Calculated properties

triclinic KCa(OH)3 [No. 1] by DFT-r2SCAN => theoretical density 2.18 g cm⁻³, ΔE vs. competing phases 44 meV/atom, cohesive energy of the solid 4.07 eV per atom
MnCuAs [Pnma] by DFT-r2SCAN => theoretical density 7.06 g cm⁻³, ΔE vs. competing phases 49 meV/atom, cohesive energy of the solid 3.58 eV per atom